Simulation summary

We ran r2SCAN on TiSi<sub>3</sub>C<sub>4</sub> (space group Pmm2, No. 25) (-0.5% equibiaxial strain in (001)) and found that its d<sub>max</sub> from Ti to its first coordination shell is 2.032 Å and its strain component in the direction normal to (001) is 0.432 %. When TiWCoCu (space group Pmmm, No. 47) (+1% axial strain in the [001] direction) is calculated with r2SCAN, the d<sub>max</sub> from Ti to its first coordination shell is 2.734 Å.